Computed values

Q: What does DFT-PBEsol give for ZrCa2O4(010) [No. 55] (9.8 Å film)?
A: The CBM depth below vacuum is 1.5 eV.

Task: estimate the rVV10 result for the Ge(As) defect in AsOF [No. 9] (1 in 12).
Answer: net spin magnetisation per cell 1 μ_B